DFT results

zinc-blende gallium arsenide, selenium-hydrogen pair (Se_As–H_i), charge 0 by r2SCAN (remark: such values missed their lab check, which had only other elements; one k-point can split like atoms by about 0.3 eV) → defect-induced change in the 2p binding energy of one gallium atom 0.8 Å from the center of the defect (initial-state model, relative to the perfect crystal) -0.77 eV, Ga 2p core-electron binding energy shift ΔCEBE referenced to defect-free bulk (initial-state model, mean of 3 atoms at a distance of 4.0 Å from the defect centre) -0.13 eV, Ga 2p core-electron binding energy shift ΔCEBE referenced to defect-free bulk (initial-state model, mean of 3 atoms at a distance of 4.1 Å from the defect centre) 0.30 eV
wurtzite gallium nitride in P63mc, indium-lithium pair (In_Ga–Li_Ga), charge -2 by r2SCAN (remark: such values missed their lab check, which had only other elements) → Ga 2p core-electron binding energy shift ΔCEBE referenced to defect-free bulk (initial-state model, mean of 4 atoms at a distance of 2.8 Å from the defect centre) -0.98 eV, Ga 2p core-electron binding energy shift ΔCEBE referenced to defect-free bulk (initial-state model, mean of 2 atoms at a distance of 3.5 Å from the defect centre) -0.93 eV, defect-induced change in the 2p binding energy of one gallium atom 3.9 Å from the center of the defect (initial-state model, relative to the perfect crystal) -0.94 eV, Ga 2p core-electron binding energy shift ΔCEBE referenced to defect-free bulk (initial-state model, mean of 2 atoms at a distance of 4.1 Å from the defect centre) -0.91 eV, Ga 2p core-electron binding energy shift ΔCEBE referenced to defect-free bulk (initial-state model, mean of 2 atoms at a distance of 4.5 Å from the defect centre) -0.93 eV
β-Ga2O3 in C2/m, Ti on Ga's site next to interstitial O, charge -1, on the Ga site with 6 O at 1.94 to 2.07 Å by r2SCAN (remark: such values missed their lab check, which had only other elements) → Ga 2p core-electron binding energy shift ΔCEBE referenced to defect-free bulk (initial-state model, mean of 2 atoms at a distance of 2.3 Å from the defect centre) -0.85 eV, defect-induced change in the 2p binding energy of one gallium atom 2.8 Å from the center of the defect (initial-state model, relative to the perfect crystal) -0.21 eV, defect-induced change in the 2p binding energy of one gallium atom 3.5 Å from the center of the defect (initial-state model, relative to the perfect crystal) -0.60 eV, defect-induced change in the 2p binding energy of one gallium atom 3.9 Å from the center of the defect (initial-state model, relative to the perfect crystal) -0.29 eV